Compound & Space group & Method & States at Fermi level with spin-orbit coupling [per eV per atom] \\
\hline
Ca$_{2}$Ir$_{2}$Sn$_{3}$ & C2/m, monoclinic & r²SCAN & 0.36 \\